At the LAK on r²SCAN geometries level, an O atom (bonded to 2 In and 1 Ga; 3.09 Å from the defect) at an O vacancy holding two H (charge +2; as one H on metal and a hydroxyl; the missing O was bonded to 3 Ga; nearest metals Ga at 1.9 Å, Ga at 1.9 Å, Ga at 3.1 Å, Ga at 3.8 Å and Ga at 3.9 Å) in a-InGaO (In:Ga = 1:5) (remark: such values missed their lab check; a learned potential made the glass) shows a NQCC C_Q for ¹⁷O of 4.65 MHz.